DFT results

Sn₃PbCl₈ (Cm) was studied in r²SCAN, where its mean electronic dielectric constant ε∞ equals 3.998 and its mean long-wavelength refractive index equals 2.000.